free pair of neutral sulfur and iridium atoms, lowest-energy state found, with respect to the isolated atoms by scalar-relativistic Hartree-Fock (remark: not checked against measurements; lacks spin-orbit coupling, which matters here) => interaction energy at a separation of 1.6 Å 5.422 eV, interaction energy at a separation of 1.8 Å 0.190 eV, interaction energy at a separation of 2 Å -1.254 eV
S substituting for Al at the Σ3 (111)[1-10] symmetric tilt grain boundary in RhAl with the CsCl structure, Γ = 1/0.61 atoms/nm² by DFT (r2SCAN) (remark: not checked against measurements; the fracture surfaces are metastable) => Rice-Wang ΔW_sep per solute, most favorable free-surface site on either side of the fracture (< 0 embrittling) -2.31 eV, change in ideal work of separation per area, solute in its most stable free-surface site on either side -0.60 J m⁻², solute segregation energy to the free surface of RhAl, substitutional bulk reference, most favourable site on either fracture surface (negative favours segregation) -4.46 eV
adsorbed H atom on CN-precovered Rh(111), CN precoverage 2.0 × 10¹⁴ cm⁻², A = 1.01 nm² by rev-vdW-DF2 (remark: this method missed its lab check on clean surfaces) => E_form (ref. H2(g)) -0.48 eV, coverage-induced change in adsorption energy from the clean surface (positive if weaker) 0.04 eV
α-cristobalite SiO2(101) surface with 4.9 single silanols/nm², etch step (*O)3SiF + PF3(g) → (*O)2SiF2 + *OPF2 (PF3 breaking the Si-O back bond), in-plane cell area of 1.63 nm² by r2SCAN+rVV10 (remark: this method missed its lab check on barriers) => Ea (from the adsorbed state) 2.05 eV, relative TS energy (separated reactants = 0) 1.74 eV, reverse activation barrier 1.34 eV, overall activation barrier ΔE‡ (largest uphill difference between any state and a subsequent one) 2.05 eV
gaseous NiCl2(thf), name: dichloro(tetrahydrofuran)nickel by binary-encounter-Bethe (BEB) theory on Hartree-Fock orbitals with an ωB97M-V threshold (remark: not checked against measurements; Hartree-Fock's electronic state may differ from DFT's) => maximum total electron-impact ionization cross section 19.3 Å², electron energy at the ionization cross section maximum 80 eV
MgO (Fm-3m), cleavage on the (311) plane, cut between atomic planes 0.63 Å apart, with O outermost on one side and Mg on the other by DFT (r2SCAN) => maximum local magnetic moment at a rigid opening of 1.9 Å 0.20 Bohr magnetons, maximum local magnetic moment at a rigid opening of 2.6 Å 0.44 Bohr magnetons, maximum local magnetic moment at a rigid opening of 3.6 Å 0.56 Bohr magnetons
surface reaction CH3NC(CH2)N_ads → CH2CN_ads + CH3N_ads on RuAl(100), Al termination by r2SCAN+rVV10//rev-vdW-DF2 (remark: not checked against measurements) => ΔE_rxn (species adsorbed separately) 1.00 eV
Al7BN8 (Cm), interstitial O, an ordered alloy by DD-RSH-CAM (remark: a lower state may be missing; the guest may have taken a host atom's site; this method missed its lab check on levels) => emission FWHM at room temperature for electron capture in charge state +1 0.87 eV
diffusion of the Ni self-interstitial along the (111) twin boundary in MnP-type NiSi by DFT (PBEsol) (remark: not checked against measurements; a path might leave an antisite behind) => migration activation energy Ea,m parallel to [1-10] 2.10 eV, in-plane migration barrier perpendicular to [1-10] 2.27 eV, lowest-direction migration energy relative to bulk 0.08 eV, migration barrier in the easiest direction minus the bulk's, plus the segregation energy -1.13 eV
gaseous AlMe(OMe)2⁺, doublet, cation of: dimethoxo(methyl)aluminium by ωB97X-D3(BJ) => zero point energy (ZPE) 3.195 eV
gas-phase ion-pair formation e⁻ + InCl3(NCMe) → InCl3⁻ + MeCN⁺ + e⁻, NCMe: acetonitrile by B2GP-PLYP-D3(BJ)//ωB97X-D3(BJ) (remark: not checked against measurements) => thermochemical threshold at 0 K 10.62 eV
the gas-phase reaction SiMe3(nPr) → SiHMe3 + propene by CCSD(T)//PBE0-D3(BJ) (remark: not checked against measurements) => one-step activation enthalpy at 298 K 361.3 kJ mol⁻¹